{"formula": "Pd2MgSi2", "sg": "Cmcm, no. 63", "xc": "MACE-MPA-0 (machine-learned potential)", "volume per atom [Å3/atom]": 16.6}
{"formula": "GaSCl", "sg": "Amm2, no. 38", "case": "+1.5% biaxial strain in the (001) plane", "xc": "HSE06+D3", "effective mass of electrons [m_0]": 0.33}